First-principles data

| crystal | space group | case | theory | remark | result |
|---|---|---|---|---|---|
| doubly H-occupied O vacancy in amorphous indium gallium zinc oxide (In:Ga:Zn = 3:1:1) | - | mean over sites | HSE06 | a learned potential made the glass; not checked against measurements; a larger cell would probably lower r2SCAN's barrier at most sites | lowest one-step barrier height ΔE‡ for converting a pair of M–H species to H$_{2}$ (q = 0) 1.18 eV |
| clean rhodium (111) surface | - | ordered monolayer of the phosphonic acid C12H27O3P (R-PO(OH)2 → RPO3H* + ½ H2, R = dodecyl), 3.22 molecules per nm², 1 per cell | r²SCAN+rVV10 on rev-vdW-DF2 geometries | not checked against measurements | monolayer formation energy per molecule from the uncoated substrate and the vapor (negative values favorable) -2.64 eV; work function Φ of the uncoated substrate 5.26 eV |
| Al_6 cluster on the clean ZrN(100) surface | - | lowest form found, unreacted with the surface | r²SCAN+rVV10 | this method missed its lab check | energy released per atom when isolated adatoms aggregate into the cluster (positive if exothermic) 0.19 eV; dissociation energy for loss of one atom as an isolated adatom 0.23 eV; excess energy per atom relative to the bulk metal -0.02 eV; binding energy per atom relative to free atoms (positive = bound) 3.75 eV; splitting energy into 4-atom + 2-atom adsorbed clusters -0.19 eV; splitting energy into 3-atom + 3-atom adsorbed clusters 0.08 eV |
| the gas-phase dissociation MoCl2Br2 → MoCl2Br + Br | - | - | ωB97M-V//ωB97X-D3(BJ) | not checked against measurements | bond dissociation energy at 0 K 2.63 eV |
| amorphous indium zinc oxide with an atomic In:Zn ratio of 1:2 | - | O atom (bonded to 1 In and 3 Zn; 3.23 Å from the defect) at interstitial H (charge -1; as a hydroxyl; nearest metals Zn at 2.3 Å, Zn at 2.6 Å, Zn at 2.6 Å, Zn at 2.6 Å and Zn at 2.7 Å) | r²SCAN | not checked against measurements; a learned potential made the glass; it may ionize in a larger cell; metals trap two of the electrons, and in HSE06 such forms are almost never as stable as charge +1; without the cell's charged background, about 0.2 eV higher per unit of positive charge; with the core hole its sign may differ | initial-state chemical shift of the O 1s binding energy from its mean in the defect-free film -0.44 eV; initial-state O 1s core-level shift (CLS) from the same atom's binding energy in the pristine structure -0.51 eV |
| gaseous SnCl2(OtBu)⁺ | - | singlet, cation of: (tert-butoxo)dichlorotin | ωB97X-D3(BJ) | the ion is at best metastable | energy of zero-point vibrations 3.508 eV |
| interstitial H near the interface of Hf$_{0.5}$Zr$_{0.5}$O$_{2}$/SiO$_{2}$ on Si(001) | - | 2.0 Å into the amorphous Hf0.5Zr0.5O2 from interface 3, the second interface of SiO2 with Hf0.5Zr0.5O2, bonded to 1 O at charge +1, bonded to 1 Hf + 1 Zr at charge -1, Fermi level at the VBM of Si, against H2 molecules | r²SCAN | one site in one model; not checked against measurements | ΔH$_{f}$ (q = +1) 0.25 eV |
| gas-phase dissociative electron attachment e⁻ + HfCl(NMe2) → HfCl + NMe2⁻ | - | - | ωB97M-V//ωB97X-D3(BJ) | not checked against measurements; the spin-orbit correction may lower a closed shell slightly too much | thermochemical onset at 0 K 3.57 eV |
| thermal ALD of Ni2Si on Ni-terminated δ-Ni2Si(100) (axes b < a < c) from Ni(iPr-dad)2, then Si2H6 | - | doses: 10 Pa for 2 s then 100 Pa for 10 s, with 5 s purges, iPr-dad: 1,4-diisopropyl-1,4-diazabutadiene | a mean-field microkinetic model on optB88-vdW//rev-vdW-DF2 (worse than guessing on published processes) | this model missed its lab check; growth from the precursor alone may be false; the model has no sink for the precursor's carbon, so any that stays limits growth; saturation is unsure, as dense layers rebuild the surface; unlimited, CVD-like growth from an endless supply of gas, off the film's composition, with solid C favoured; the amount may depend on the film's assumed reach | net Ni growth per cycle at 300 °C 43 atoms/nm²; net Si growth per cycle at 300 °C 87 atoms/nm² |
| OH-terminated amorphous Ta$_{2}$O$_{5}$ (4.7 OH nm⁻²) | - | reaction O-H* + MoO2Cl2 → O-MoO2Cl* + HCl at a full inhibitor layer of trimethoxy(propyl)silane (bound by Si(nPr)(OMe)3 + H* → SiC5H13O2* + CH4O; 1.6 per nm²), 1.27 nm² cell, gas at 10 Pa | transition-state theory on ωB97M-V//r²SCAN+rVV10 | not checked against measurements; one patch of a glass that a learned potential made; the slab has a lower form; with estimated vibrations | common logarithm of the net per-site reaction rate in s⁻¹ at 250 °C, competition from other reactions ignored 1.7; common logarithm of the net per-site reaction rate in s⁻¹ at 400 °C, competition from other reactions ignored 1.2; common logarithm of the net per-site reaction rate in s⁻¹ at 550 °C, competition from other reactions ignored 0.9 |
| wurtzite AlN | - | Br$_\text{N}$ defect, charge +2 | PBEsol | - | on-site force constant of Br along the softest direction 11.5 eV/Å²; intermediate principal value of the onsite force-constant tensor Φ$_{ii}$ of the bromine atom 12.9 eV/Å²; on-site force constant of Br along the stiffest direction 12.9 eV/Å² |
| gas-phase dissociative electron attachment e⁻ + InMe(OH)2 → In(OH)2⁻ + CH3 | - | - | B2GP-PLYP-D3(BJ)//ωB97X-D3(BJ) | not checked against measurements | thermochemical onset at 0 K 0.18 eV |
| single copper atom on the (0001) face of hafnium | - | - | PBEsol | - | nearest-neighbour distance to Hf at the saddle point for the most facile hop 2.55 angstrom; z$_{TS}$ − z$_{top}$(clean) for the lowest-barrier hop 1.89 angstrom; size of the adatom's Hirshfeld spin moment at the activated state of the easiest hop 0.00 Bohr magnetons |
| antiparallel-stacked PtS$_{2}$ bilayer in the AbC AcB configuration | - | at -4% biaxial strain, sites lettered from the bottom, anions in capitals | rev-vdW-DF2 with spin-orbit coupling | not checked against measurements | ⟨φ⟩_top − ⟨φ⟩_bottom (layer averages of the electrostatic potential at the atoms) 85.2 mV |
| pristine W(110) | - | reaction Mo(NtBu)2(NMe2)2 → Mo(NtBu)(NMe2)2* + NtBu* (Mo(NtBu)2(NMe2)2 = bis(tert-butylimido)bis(dimethylamido)molybdenum) at a full inhibitor layer of acetic acid (bound by AcOH → C2H3O2* + ½ H2; 7.4 per nm²), 1.48 nm² cell, gas at 10 Pa | transition-state theory on rev-vdW-DF2//r²SCAN+rVV10 | not checked against measurements; a surface atom is drawn up, over an unknown barrier; from a constrained structure, not a true saddle; with estimated vibrations | common logarithm of the forward reaction rate coefficient (per second, from the adsorbed state) at 250 °C -70.2 |
| 4H-SiC | - | Cl$_\text{C}$–Vac$_\text{Si}$ center, 4H polytype, charge 0, spin 1/2, on the hexagonal site of C and the quasi-cubic site of Si, about C1 symmetry | PBEsol on HSE06 geometries | - | net spin magnetization summed over all C sites 0.91 electrons; net spin magnetization summed over all Cl sites 0.01 electrons; net spin magnetization summed over all Si sites 0.07 electrons |
| gas-phase dissociation Ti(NMe2)(OH)3 → Ti(OH)3 + NMe2 | - | - | ωB97M-V//ωB97X-D3(BJ) | not checked against measurements | bond dissociation energy at 0 K 2.85 eV |
| non-crystalline In–Ga–Zn oxide with [In]:[Ga]:[Zn] = 1:3:2 | - | Ga atom (neighbours O at 1.84, 1.92, 1.96 and 1.99 Å; H at 1.80 Å; nearest metal Zn at 2.87 Å; 1.8 Å from the defect) at an O vacancy holding one H (charge +1; as H on metal; the missing O was bonded to 2 In and 1 Ga; nearest metals Ga at 1.8 Å, In at 2.1 Å, In at 2.2 Å, Ga at 3.1 Å and Ga at 3.2 Å) | LAK on r²SCAN geometries | such values missed their lab check; a learned potential made the glass | C_Q(⁷¹Ga) 8.0 MHz; EFG asymmetry parameter η 0.67 |
| the gas-phase reaction HfCpCl3 + Si(OH)3(Si(OH)3) → Hf(Si(OH)3)CpCl2 + SiCl(OH)3 | - | second reactant: a molecular model of an oxygen vacancy, which is an Si-Si bond; surface modeled: silica | PW6B95-D3(BJ)//ωB97X-D3(BJ) | not checked against measurements; the saddle lies below the separated products; another of the model's groups binds in the highest saddle, which may lie too low; a far lower saddle may exist | H(TS) − H(separated reactants) at 298 K on the singlet (S = 0) surface 30.3 kJ/mol |
| TS2 structure on the Ge–Si cleavage pathway of GeH$_{2}$(SiH$_{3}$)-SiH$_{3}$ (a molecular model of SiGe) reacting with NH$_{3}$ in water | - | 3 further explicit waters, etchant at 1 mol/L, direct path with no adduct; at this point: 2 H transfers | B3LYP-D4/C-PCM | - | d(Ge–Si) for the bond to the leaving group 4.068 angstrom; imaginary frequency (absolute value) 1290 1/cm |
| reaction TaCl$_{3}$(NH$_{2}$)(g) + e⁻ → TaCl$_{3}$(g) + NH$_{2}$⁺(g) + 2e⁻ | - | - | CCSD(T)//ωB97X-D3(BJ) | not checked against measurements; a ground state's spin is unsure | thermochemical onset at 0 K 15.13 eV |
| cubic SrTiO$_{3}$ | Pm$\bar{3}$m | Si$_\text{Sr}$ defect | DD-RSH-CAM | the perfect host is probably unstable at 0 K; a further charge may be stable | highest stable defect charge state 2 e; lowest stable defect charge state 0.00 e |
| Sc-doped rutile TiO$_{2}$ (3 Sc on Ti sites and 1 on interstitial sites per 12 f.u.) | - | lowest arrangement found, stress-free, space group P1, the ideal rutile cell's axes a ≤ b | PBEsol on r²SCAN+rVV10 geometries | not checked against measurements; the rutile cell can't hold a distortion that may lower it | site-averaged aa component of the O Born effective charge tensor -2.56 e; avg. O Born effective charge (BEC, bb component) -2.78 e; avg. O Born effective charge (BEC, cc component) -3.14 e |
| diamond cubic Si | Fd$\bar{3}$m | Tc$_\text{Si}$ defect, in its lowest form at each charge | r²SCAN | - | minimum principal component of the elastic dipole tensor for q = 0 (positive = expansive) 0.2 eV; intermediate eigenvalue of the elastic dipole tensor in charge state 0 (positive for lattice expansion) 0.2 eV; maximum eigenvalue of the elastic dipole tensor P$_{ij}$ for q = 0 (positive = expansive) 1.5 eV |
| pristine Cu(111) | - | recoil ejection of Cu from the surface, kick along the outward normal to the Cu atom, which has 9 Cu-Cu bonds to the surface and is outermost, 0.66 nm² cell at 0 K, one trajectory after a recoil of 5.187 eV | r²SCAN molecular dynamics | may be off, as the trajectory didn't conserve energy well | Cu restoring force (t = 14.41 fs) 0.75 eV/Å; Cu restoring force (t = 26.34 fs) 1.38 eV/Å; Cu restoring force (t = 41.77 fs) 1.60 eV/Å; Cu restoring force (t = 59.2 fs) 1.71 eV/Å; Cu restoring force (t = 76.1 fs) 1.56 eV/Å; Cu restoring force (t = 100.71 fs) 1.08 eV/Å |
| short-circuited TiN(111)/wz-Al$_{0.67}$Sc$_{0.33}$N(0001)/TiN(111) heterostructure with each electrode terminated by its Ti plane | - | 8 cation planes thick, ordered alloy with zigzag chains of the rarer cation, rock-salt TiN strained to fit the film, abrupt single-domain model, with 1 N added for each outermost cation at its top interface, polarized away from the top interface | HSE06 band edges on the r²SCAN+rVV10 line-up | this method missed its lab check; the electrode is strained by up to 5.6%; an electrode reconstructed | electron injection barrier at the electrode from which the polarization points away 2.42 eV; electron SBH at the interface on the head side of the polarization vector 1.98 eV; φ$_{Bp}$ at the interface where P points from the electrode into the film 1.73 eV; Schottky barrier for holes Φ$_{Bp}$ (P toward the contact) 2.17 eV |
| an isolated pair of neutral Kr and Cs atoms | - | lowest electronic state found, the interaction energy over the bare nuclei's repulsion | scalar-relativistic r²SCAN | not checked against measurements | V(r)/[Z₁Z₂e²/(4πε₀r)] at a separation of 1.3 Å 0.00426; V(r)/[Z₁Z₂e²/(4πε₀r)] at a separation of 1.4 Å 0.00335; V(r)/[Z₁Z₂e²/(4πε₀r)] at a separation of 1.5 Å 0.00265; V(r)/[Z₁Z₂e²/(4πε₀r)] at a separation of 1.6 Å 0.00209; V(r)/[Z₁Z₂e²/(4πε₀r)] at a separation of 1.8 Å 0.00129; V(r)/[Z₁Z₂e²/(4πε₀r)] at a separation of 2 Å 0.000790 |
| B1 MgO | - | Fe$_\text{i}$ defect, charge +1, 3 unpaired electrons | HSE06 | rough, as an atom is too loosely held to be harmonic | stretching constant k(Fe–O) for the nearest O among atoms neighboring Fe or its starting site 21.7 eV/Å²; k$_{stretch}$(Fe–O) for the 2nd–3rd nearest O neighbouring Fe or its starting site 9.7 eV/Å²; stretching constant k(Fe–Mg) for the nearest Mg among atoms neighboring Fe or its starting site 14.3 eV/Å²; k$_{stretch}$(Fe–Mg) for the 2nd–3rd nearest Mg neighbouring Fe or its starting site 9.1 eV/Å²; stretching constant k(Fe–O) for the 4th nearest O among atoms neighboring Fe or its starting site 0.4 eV/Å² |
| r-TiO$_{2}$ (rutile phase) | - | (110) film clamped to the lattice of MoO2, space group Imma, the ideal rutile cell's axes a ≤ b, single domain at 0 K and fixed strain | PBEsol | the same calculation in r2SCAN+rVV10 missed its lab check; undoped rutile TiO2 comes out much too soft | smallest eigenvalue of the static dielectric tensor 36.8; principal static dielectric constant ε$_{2}$ (ε$_{1}$ ≤ ε$_{2}$ ≤ ε$_{3}$) 82.9; largest principal zero-frequency dielectric constant 104 |
| interstitial Cu in amorphous Y$_{2}$O$_{3}$ | - | charge +1, Fermi level at mid-gap, mean over cells' lowest sites | r²SCAN+rVV10 on r²SCAN geometries | not checked against measurements; a learned potential made the glass; the glass settled further in some cells | formation energy with μ_Cu = E(bulk Cu) 0.16 eV; solution energy relative to a free Cu atom -3.97 eV |
| cleavage of the Si–O bond by aqueous HF$_{2}$⁻ in the Si(OH)F$_{2}$-OSiH$_{3}$ cluster model of SiO$_{2}$ | - | 6 further explicit waters, etchant at 1 mol/L, associative path | PBE0-D3(BJ)/SMD//B3LYP-D4 | this method missed its lab check | G$_{rel}$ of the 4th TS (Si–O bond-breaking step, 25 °C, separated reactants as reference) 18.2 kJ/mol; Gibbs free energy change from the separated reactants to the product complex at 25 °C -11.8 kJ/mol |
| non-crystalline In–Ga–Zn oxide with [In]:[Ga]:[Zn] = 1:3:6 | - | Zn atom (bonded to 4 O; 3.39 Å from the defect) at an O vacancy (charge 0; the missing O was bonded to 1 Ga and 3 Zn; nearest metals Zn at 1.5 Å, Ga at 1.5 Å, Zn at 2.0 Å, Zn at 2.3 Å and Zn at 3.4 Å) | r²SCAN | not checked against measurements; a learned potential made the glass; with the core hole its sign may differ | initial-state chemical shift of the Zn 1s binding energy from its mean in the defect-free film -0.03 eV; initial-state Zn 1s core-level shift (CLS) from the same atom's binding energy in the pristine structure 0.07 eV |